Computed values

Ce1 Co4 P3 Pd1 (space group Cmcm) | r2SCAN meta-GGA | magnetic moment 0.57 μB per atom